Computed values

- La2AlSi (Pmc21), (010) surface, 18.2 Å film: DFT-LDA computed energy gap 0.00 eV
- Li3As (P63/mmc), (0001) surface, 11.7 Å film: GW (G₀W₀@r2SCAN) computed energy gap 2.32 eV
- trigonal PdCo₅ (P3̄m1), (112̄0) slab, t_film = 7.6 Å: HISS computed energy gap 0.00 eV
- TaMoNiAl (F-43m), (110) surface, 4.3 Å film: HISS computed energy gap 0.00 eV
- orthorhombic titanium aluminide (TiAl) (Pmma), (010) slab, t_film = 17.4 Å: GGA-PBEsol computed energy gap 0.00 eV [measured: bulk TiAl (phase not stated): band gap 0 eV (metallic, no gap)]
- monoclinic ordered Ga₂S₁.₅Te₁.₅ (Cm), 2D sheet, 2 layers thick: HSE06+D3(BJ) computed energy gap 0.00 eV
- tetragonal ordered Sr₃In₀.₅Al₀.₅ (I4/mmm), (100) slab, t_film = 11.4 Å: DFT-LDA computed energy gap 0.00 eV
- monoclinic Mo₃Ta₄ (C2/m): SCAN+rVV10 computed energy gap 0.00 eV
- orthorhombic Zn₂ZrHf₅O₂ (Amm2): HSE computed energy gap 0.00 eV
- rhombohedral AlGaIrCa (R3m), (112̄0) slab, t_film = 4.3 Å: HSE computed energy gap 0.00 eV
- NiAlP (F-43m), (110) surface, 11.5 Å film: HSE computed energy gap 0.00 eV
- Pd4AgSn, (100) film, about 8 Å thick (on the ordered crystal's own axes), with Au for the outermost Pd: HSE computed energy gap 0.00 eV
- Mn10B4GaGe (I422): DFT-LDA computed energy gap 0.00 eV
- Sr2MnO3F (P4/nmm): HSE (remark: not the ground state; doubtful) computed energy gap 1.13 eV
- monoclinic Sn₄VSe₁₀ (C2/m), 2D sheet, 1-layer: HSE03 computed energy gap 0.00 eV
- KSrBi (P4/nmm): rSCAN computed energy gap 1.02 eV
- monoclinic Zn₂HgSe₃ (Cc), (010) slab, t_film = 6.2 Å: HSE03 computed energy gap 2.11 eV
- hR24-tungsten triboride, (101̄0) slab, t_film = 7.5 Å: HSE computed energy gap 0.00 eV
- tetragonal ReCs₂FBr₅ (I4mm), (100) slab, t_film = 7.5 Å: HSE (remark: not the ground state) computed energy gap 2.86 eV
- orthorhombic AlCu₂Rh₂Nb₃ (Pmm2): r²SCAN computed energy gap 0.00 eV
- trigonal GaMnInF₆ (P312): HISS computed energy gap 5.08 eV
- CuAlSeTe (Cc): BLYP computed energy gap 1.05 eV
- rhombohedral BiGaTe₂ (R3̄m), (101̄0) slab, t_film = 6.3 Å: GGA-PBEsol computed energy gap 0.00 eV
- monoclinic CrMo₄V₈ (C2/m), (001) slab, t_film = 9.1 Å: HSE computed energy gap 0.00 eV